Calculated properties

- wurtzite aluminum nitride, cadmium atom occupying an aluminum lattice site, charge +1, spin 1, about C1 symmetry, nucleus: N with 3 Al at 1.89 to 1.92 Å and 1 Cd at 2.20 Å, with the most spin, mean of 2 alike: r2SCAN on HSE06 geometries (remark: in a test radical the isotropic part was over 25% off the all-electron value) isotropic part of the nitrogen-14 hyperfine tensor 13.8 MHz, ¹⁴N anisotropic hyperfine constant b (A∥ = a + 2b) 11.7 MHz
- wurtzite gallium nitride (P6_3mc), boron atom occupying a gallium lattice site complexed with a cadmium atom occupying a gallium lattice site, charge 0, spin 1/2, about C1 symmetry, nucleus: N with 1 B at 1.61 Å, 2 Ga at 2.03 to 2.04 Å and 1 Cd at 2.35 Å, with the most spin: DD-PBE0 on HSE06 geometries isotropic part of the nitrogen-14 hyperfine tensor 23.7 MHz, ¹⁴N anisotropic hyperfine constant b (A∥ = a + 2b) 29.4 MHz, ¹⁴N nuclear quadrupole coupling constant 3.59 MHz, atomic spin population (Voronoi partitioning) 0.609 electrons
- boron nitride (F-43m), magnesium atom occupying a boron lattice site complexed with an interstitial hydrogen atom, charge +1, spin 1/2, about Cs symmetry, nucleus: N with 4 B at 1.55 to 1.57 Å, 2.36 Å from the atom with the most spin, mean of 2 alike: PBEsol on HSE06 geometries (remark: probably depends on the cell's size) isotropic part of the nitrogen-14 hyperfine tensor 1.90 MHz, ¹⁴N anisotropic hyperfine constant b (A∥ = a + 2b) 2.68 MHz, ¹⁴N nuclear quadrupole coupling constant 0.26 MHz, atomic spin population (Voronoi partitioning) 0.042 electrons
- β-Si3N4 (P63/m), Hf on Si's site next to Mg on Si's site, charge -1, spin 1/2, about Cs symmetry, nucleus: N with 3 Si at 1.75 to 1.77 Å, 2.86 Å from the atom with the most spin, mean of 2 alike: PBEsol on HSE06 geometries isotropic part of the nitrogen-14 hyperfine tensor 4.75 MHz, ¹⁴N anisotropic hyperfine constant b (A∥ = a + 2b) 4.92 MHz, ¹⁴N nuclear quadrupole coupling constant -1.23 MHz, atomic spin population (Voronoi partitioning) 0.093 electrons
- sinoite (disilicon dinitride oxide), fluorine atom occupying an oxygen lattice site complexed with a phosphorus atom occupying a silicon lattice site, charge +1, spin 1/2, about C1 symmetry, nucleus: N with 1 P at 1.65 Å and 2 Si at 1.77 to 1.78 Å, 1.65 Å from the atom with the most spin: PBEsol on HSE06 geometries isotropic part of the nitrogen-14 hyperfine tensor 16.0 MHz, ¹⁴N anisotropic hyperfine constant b (A∥ = a + 2b) 7.32 MHz, ¹⁴N nuclear quadrupole coupling constant -2.55 MHz, atomic spin population (Voronoi partitioning) 0.137 electrons